{"compound": "CoNiGe2", "space_group": "Pmn21", "system": "on the lattice of CoNiSi2", "method": "GGA-PBE", "N(E) within ~0.2 eV of E_F [states/eV per atom]": 0.358}